At the RPBE//rev-vdW-DF2 level, RuI3(ads) → RuI2(ads) + I(ads) on the Ru(0001) surface shows an activation barrier from the adsorbed reactant of 0.09 eV.